Calculated properties

Au$_5$La (P6/mmm, no. 191), Ba$_\text{La}$, sublattice concentration 1/6 / MACE-MPA-0 (machine-learned potential) / energy of substitution: 0.2 eV
HfNiP (Pnma, no. 62) / HSE / D(E) averaged from about 0.4 eV below to about 0.4 eV above E$_F$: 0.333 states/eV per atom
CoI$_{12}$Y$_7$ (R$\bar{3}$, no. 148), V$_\text{I}$ (q = 0) (site 1 of 2), 40-site supercell, all Δμ = 0 relative to the elemental phases / BLYP (remark: doubtful: it includes the strain energy of another functional's geometry) / E$_{form}$: 3.0 eV
Co$_2$GeSi (R3, no. 146) / HSE / calculated energy gap between occupied and unoccupied states: 0.000 eV
Au$_2$InSn(100) surface (Pmmn, no. 59), 8.5 Å thin film / HSE / electron work function: 4.4 eV
TaW2Mo8 (C2/m), (110) surface, 12.4 Å film / r²SCAN / mean nearest-neighbour distance: 2.625 Å / height difference between the highest and lowest nuclei in the film: 11.61 Å / minimum interatomic distance: 2.483 Å
β-diboron trioxide(010) surface, 4.6 Å thin film / GAM / electron affinity: 1.1 eV
RbBeI3 (C2/m), Se substituting for I (3-fold site), 1 in 18 / HSE / calculated largest gap near E$_F$: 3.027 eV / calculated energy gap between occupied and unoccupied states: 1.702 eV / cell spin magnetic moment: 1 Bohr magnetons / highest spin magnetic moment among all atomic sites: 0.434 Bohr magnetons
LaO$_8$Si$_2$Ta (I$\bar{4}$, no. 82), Cl$_\text{O}$ (site 2 of 2), sublattice concentration 1/32 / vdW-DF-C09 / calculated largest gap near E$_F$: 2.644 eV / calculated energy gap between occupied and unoccupied states: 0.342 eV
Ba4Sn3Ge9 (Cm) / r²SCAN / bulk modulus: 40 GPa
disodium hexafluorotitanate (P$\bar{3}$1m, no. 162), O$_\text{F}$, sublattice concentration 1/18 / r²SCAN / calculated energy gap between occupied and unoccupied states: 1.910 eV
MgZr, film, in (001) orientation,, ~10 Å thick ({100} of the parent cubic lattice) / EV93 / calculated electronic band gap: 0.0 eV
Hf$_2$PtV(110) surface (P4/mmm, no. 123), 9.2 Å thin film / r²SCAN / D(E) averaged from about 0.2 eV below to about 0.2 eV above E$_F$: 0.674 states/eV per atom / electron spin polarization in an energy window around E$_F$: -31.68 % / highest spin magnetic moment among all atomic sites: 2.315 Bohr magnetons
Au$_3$Cu$_2$ (I4/mmm, no. 139), Pt$_\text{Cu}$, sublattice concentration 1/10 / r2SCAN+rVV10 / D(E) averaged from about 0.4 eV below to about 0.4 eV above E$_F$: 0.271 states/eV per atom
Pt$_4$Se$_{10}$Ti (P$\bar{3}$m1, no. 164) / r2SCAN+D3(BJ) / a-axis lattice constant: 3.695 Å / unit-cell parameter c: 27.20 Å
WFe4Al (F-43m) / WC / D(E) averaged from about 0.4 eV below to about 0.4 eV above E$_F$: 0.937 states/eV per atom / electron spin polarization in an energy window around E$_F$: -9.70 % / highest spin magnetic moment among all atomic sites: 1.761 Bohr magnetons